Computed values

When Ir1 Ta3 Zr2 [P6_3/mmc, No. 194] is calculated with MACE-MPA-0 (machine-learned potential), the lowest zone-centre optic mode frequency (negative when imaginary) is 49.28 cm-1. When Ga4 S1 Se3 [C2/m, No. 12] is calculated with MACE-MPA-0+D3(BJ) (machine-learned potential), the lowest zone-centre optic mode frequency (negative when imaginary) is 22.69 cm-1. We ran SevenNet-0 (machine-learned potential) on Cu1 Ni1 Si1 Sr1 [R3m, No. 160] and found that its lowest zone-centre optic mode frequency (negative when imaginary) is 69.88 cm-1. When Cr1 Ir5 V4 [P4/mmm, No. 123] is calculated with PET-OMat-S (machine-learned potential), the lowest zone-centre optic mode frequency (negative when imaginary) is 50.56 cm-1. We ran EAM (force field) on Mo1 Ta1 W2 [Imm2, No. 44] and found that its lowest zone-centre optic mode frequency (negative when imaginary) is 123.5 cm-1. We ran PET-OMat-S (machine-learned potential) on Cu1 Ir1 S2 [P2_1/m, No. 11] and found that its lowest zone-centre optic mode frequency (negative when imaginary) is 25.67 cm-1. We ran SevenNet-0 (machine-learned potential) on Fe5 Ge1 [P-3m1, No. 164] and found that its lowest zone-centre optic mode frequency (negative when imaginary) is 120.8 cm-1. We ran MACE-MPA-0 (machine-learned potential) on Fe5 Rh1 [C2/m, No. 12] and found that its lowest zone-centre optic mode frequency (negative when imaginary) is 138.9 cm-1.